First-principles data

clean Si(001)-(2×1) surface, reaction NH3(g) → NH2* + H* (dissociative adsorption) at neighbouring atoms of two dimers in one row (bare Si and bare Si), 2.36 nm² simulation cell | transition-state theory on RPBE//r2SCAN+rVV10 (remark: r2SCAN+rVV10 missed its lab check on barriers; the path was followed in a higher electronic state) | log10 of the rate of crossing the barrier in s⁻¹ (from the gas at 1 Torr, per free site, 600 °C): 2.3 | log10 of the rate of crossing the barrier in s⁻¹ (from the gas at 1 Torr, per free site, 800 °C): 2.3 | log10 of the rate of crossing the barrier in s⁻¹ (from the gas at 1 Torr, per free site, 1000 °C): 2.3 | log10 of the rate constant of crossing the barrier in s⁻¹ (from the adsorbed state, 400 °C): 5.8 | log10 of the rate constant of crossing the barrier in s⁻¹ (from the adsorbed state, 600 °C): 7.4 | log10 of the rate constant of crossing the barrier in s⁻¹ (from the adsorbed state, 800 °C): 8.4
amorphous SiO2 at a free-OH density of 1.4 nm⁻², ligand transfer O* + SF4 → O-SF3* + F*, which hands F to a top Si atom (originally bonded to 4 O), in-plane supercell area: 1.45 nm2 | transition-state theory on RPBE//r2SCAN+rVV10 (remark: not checked against measurements; one patch of a glass that a learned potential made; the site is in a strained three-membered ring; the surface is metastable, as it has a lower form) | log10 of the rate of crossing the barrier in s⁻¹ (from the gas at 1 Torr, per free site, 150 °C): -16.7 | log10 of the rate of crossing the barrier in s⁻¹ (from the gas at 1 Torr, per free site, 250 °C): -13.5 | log10 of the rate of crossing the barrier in s⁻¹ (from the gas at 1 Torr, per free site, 350 °C): -11.2
Cl-terminated Si0.5Ge0.5(100)-(2×1) with one Cl per dimer atom, etch step (*Ge)(*Si)(*SiCl)GeCl + HCl(g) → (*Si)(*SiCl)GeCl2 + *GeH (HCl breaking the Ge-Ge back bond), at the Ge that starts bonded to Cl at 2.16, Si at 2.40, Si at 2.47 and Ge at 2.44 Å, whose 2.44 Å bond breaks, 1.22 nm² cell | transition-state theory on RPBE//r2SCAN+rVV10 (remark: r2SCAN+rVV10 missed its lab check on barriers; a lower path may exist; one random arrangement of the alloy) | log10 of the rate of crossing the barrier in s⁻¹ (from the gas at 1 Torr, per free site, 25 °C): -37.2 | log10 of the rate of crossing the barrier in s⁻¹ (from the gas at 1 Torr, per free site, 250 °C): -20.1 | log10 of the rate of crossing the barrier in s⁻¹ (from the gas at 1 Torr, per free site, 600 °C): -10.8
otherwise H-covered Ge(001) with a (2×1) reconstruction, reaction SiCl4(g) → SiCl3* + Cl* (dissociative adsorption) at the two atoms of one dimer (bare Ge and bare Ge), 2.56 nm² simulation cell | transition-state theory on RPBE//r2SCAN+rVV10 (remark: r2SCAN+rVV10 missed its lab check on barriers) | log10 of the rate of crossing the barrier in s⁻¹ (from the gas at 1 Torr, per free site, 300 °C): -6.7 | log10 of the rate of crossing the barrier in s⁻¹ (from the gas at 1 Torr, per free site, 400 °C): -5.5 | log10 of the rate of crossing the barrier in s⁻¹ (from the gas at 1 Torr, per free site, 500 °C): -4.5